First-principles data

Q: What does DFT (r2SCAN) give for PbO in Imm2 (+0.8% biaxial strain in the (001) plane)?
A: The strain energy per atom is 0.564 meV per atom and the mean in-plane stress (negative in compression) is 0.635 GPa.